First-principles data

We ran LDA on monoclinic Hf₀.₅Zr₀.₅O₂, space group P21/c, doped with erbium (18.8% of cation sites) and containing 4.69% compensating oxygen vacancies (zero pressure, one Hf₁₃Zr₁₃Er₆O₆₁ SQS) and found that its mean static relative permittivity at constant strain is 17.4, its ε_min^S (static, smallest principal value) is 15.5, its intermediate principal static κ at fixed strain is 17.9 and its maximum principal value of the clamped static dielectric tensor (constant strain) is 19.0. When TiO₂:Al (rutile, 2 Al_Ti + 1 V_O in 16 f.u.) (most energetically favorable configuration examined, (001) film with +2% biaxial misfit strain, symmetry Cm, ideal rutile parent-cell axes a ≤ b, constant-strain monodomain response at 0 K) is calculated with PBEsol (remark: the same calculation in r2SCAN+rVV10 missed its lab check; the rutile cell can't hold a distortion that may lower it; a very soft mode makes the permittivity uncertain normal to the film; the cell is polar, so this may be a frozen ferroelectric's response; undoped rutile TiO2 comes out much too soft), the mean static relative permittivity is 275, the static εr perpendicular to the film surface is 281, the εa(0) is 271, the static dielectric constant along b is 271 and the εc(0) is 281. We ran r²SCAN on 6.25 cat.% Y + 3.12 cat.% Ti co-doped tetragonal ZrO₂ (P42/nmc) with compensating O vacancies on 1.56% of O sites (zero pressure, one Zr₂₉Y₂TiO₆₃ SQS) (remark: the same calculation in r2SCAN+rVV10 missed its lab check) and found that its mean static relative permittivity at constant strain is 41.0, its ε_min^S (static, smallest principal value) is 21.2, its intermediate principal static κ at fixed strain is 46.9 and its maximum principal value of the clamped static dielectric tensor (constant strain) is 54.7. We ran r2SCAN+rVV10 on m-phase ZrO₂ (P21/c) containing gadolinium at 3.12% and tantalum at 3.12% of all cations (zero pressure, one Zr₃₀GdTaO₆₄ SQS) and found that its mean static relative permittivity at constant strain is 20.1, its ε_min^S (static, smallest principal value) is 16.2, its intermediate principal static κ at fixed strain is 21.1 and its maximum principal value of the clamped static dielectric tensor (constant strain) is 22.9.